{"formula": "gas-phase dissociation In(allyl)Me2 → InMe2 + allyl", "xc": "B2GP-PLYP-D3(BJ)//ωB97X-D3(BJ)", "remark": "not checked against measurements", "bond dissociation energy (BDE) at 0 K [eV]": 2.09}
{"formula": "the gas-phase dissociation SeO2Cl2 → SeO2Cl + Cl", "xc": "PBE0-D3(BJ)//ωB97X-D3(BJ)", "remark": "not checked against measurements", "bond dissociation energy (BDE) at 0 K [eV]": 1.99}
{"formula": "loss of PH3 from Ru(CO)3(PH3) to give Ru(CO)3 in the gas phase", "xc": "PBE0-D3(BJ)//ωB97X-D3(BJ)", "remark": "not checked against measurements", "bond dissociation energy (BDE) at 0 K [eV]": 1.62}
{"formula": "bond scission in a free W(OH) molecule yielding W and OH", "xc": "PBE0-D3(BJ)//ωB97X-D3(BJ)", "remark": "not checked against measurements; includes a large, rough spin-orbit shift; a ground state's spin is unsure", "bond dissociation energy (BDE) at 0 K [eV]": 4.08}
{"formula": "the gas-phase dissociation Mo(CO)3(PF3) → Mo(CO)3 + PF3", "xc": "ωB97M-V//ωB97X-D3(BJ)", "remark": "not checked against measurements", "bond dissociation energy (BDE) at 0 K [eV]": 1.40}
{"formula": "the gas-phase dissociation GeCl3(OH) → GeCl2(OH) + Cl", "xc": "r2SCAN-D4//ωB97X-D3(BJ)", "remark": "not checked against measurements", "bond dissociation energy (BDE) at 0 K [eV]": 3.78}
{"formula": "gas-phase dissociation WO(OMe) → WO + OCH3", "xc": "CCSD(T)//ωB97X-D3(BJ)", "remark": "not checked against measurements; a ground state's spin is unsure", "bond dissociation energy (BDE) at 0 K [eV]": 4.33}
{"formula": "the gas-phase dissociation InMeF2 → InMeF + F", "xc": "CCSD(T)//ωB97X-D3(BJ)", "remark": "not checked against measurements", "bond dissociation energy (BDE) at 0 K [eV]": 4.82}
{"formula": "gas-phase diatomic SeI dissociating to Se + I", "xc": "ωB97M-V//ωB97X-D3(BJ)", "remark": "not checked against measurements", "bond dissociation energy (BDE) at 0 K [eV]": 1.87}
{"formula": "the gas-phase dissociation CH2C≡CH → C2H + CH2", "case": "parent molecule: propargyl radical", "xc": "CCSD(T)//ωB97X-D3(BJ)", "remark": "not checked against measurements", "bond dissociation energy (BDE) at 0 K [eV]": 6.19}
{"formula": "gas-phase dissociation Al(nPr)Cl → AlCl + nPr", "xc": "ωB97M-V//ωB97X-D3(BJ)", "remark": "not checked against measurements", "bond dissociation energy (BDE) at 0 K [eV]": 1.14}
{"formula": "removal of one iodine atom from an isolated WI2 molecule to leave WI", "xc": "B2GP-PLYP-D3(BJ)//ωB97X-D3(BJ)", "remark": "not checked against measurements", "bond dissociation energy (BDE) at 0 K [eV]": 3.35}
{"formula": "gas-phase dissociation SiBr(NMe2) → Si(NMe2) + Br", "xc": "B2GP-PLYP-D3(BJ)//ωB97X-D3(BJ)", "remark": "not checked against measurements", "bond dissociation energy (BDE) at 0 K [eV]": 3.77}
{"formula": "the gas-phase dissociation NHEt → C2H5 + NH", "case": "parent molecule: ethylaminyl radical", "xc": "B2GP-PLYP-D3(BJ)//ωB97X-D3(BJ)", "remark": "not checked against measurements", "bond dissociation energy (BDE) at 0 K [eV]": 3.25}
{"formula": "removal of one oxygen atom from an isolated OsOCl2 molecule to leave OsCl2", "xc": "r2SCAN-D4//ωB97X-D3(BJ)", "remark": "not checked against measurements", "bond dissociation energy (BDE) at 0 K [eV]": 6.22}
{"formula": "removal of one hydrogen atom from an isolated SnH2(PH3) molecule to leave SnH(PH3)", "xc": "B2GP-PLYP-D3(BJ)//ωB97X-D3(BJ)", "remark": "not checked against measurements", "bond dissociation energy (BDE) at 0 K [eV]": 2.58}
{"formula": "removal of one chlorine atom from an isolated ScCl2 molecule to leave ScCl", "xc": "PBE0-D3(BJ)//ωB97X-D3(BJ)", "remark": "not checked against measurements; a ground state's spin is unsure", "bond dissociation energy (BDE) at 0 K [eV]": 4.97}
{"formula": "loss of OH from IrCl(OH) to give IrCl in the gas phase", "xc": "CCSD(T)//ωB97X-D3(BJ)", "remark": "not checked against measurements", "bond dissociation energy (BDE) at 0 K [eV]": 3.87}
{"formula": "the gas-phase dissociation MoCl4(OMe) → MoCl4 + OCH3", "xc": "B2GP-PLYP-D3(BJ)//ωB97X-D3(BJ)", "remark": "not checked against measurements", "bond dissociation energy (BDE) at 0 K [eV]": 2.48}
{"formula": "the gas-phase dissociation CuCl(NH2) → CuCl + NH2", "xc": "B2GP-PLYP-D3(BJ)//ωB97X-D3(BJ)", "remark": "not checked against measurements; the double hybrid and the other functionals disagree", "bond dissociation energy (BDE) at 0 K [eV]": 1.50}
{"formula": "the gas-phase dissociation SiMe2(NHMe) → SiMe2 + NHMe", "xc": "r2SCAN-D4//ωB97X-D3(BJ)", "remark": "not checked against measurements", "bond dissociation energy (BDE) at 0 K [eV]": 3.26}
{"formula": "gas-phase diatomic BS dissociating to B + S", "xc": "PBE0-D3(BJ)//ωB97X-D3(BJ)", "remark": "not checked against measurements", "bond dissociation energy (BDE) at 0 K [eV]": 5.91}
{"formula": "gas-phase dissociation Sn(NMe2)3 → Sn(NMe2)2 + NMe2", "xc": "PBE0-D3(BJ)//ωB97X-D3(BJ)", "remark": "not checked against measurements", "bond dissociation energy (BDE) at 0 K [eV]": 0.81}
{"formula": "loss of NH2 from TiCl(NH2)3 to give TiCl(NH2)2 in the gas phase", "xc": "r2SCAN-D4//ωB97X-D3(BJ)", "remark": "not checked against measurements", "bond dissociation energy (BDE) at 0 K [eV]": 3.61}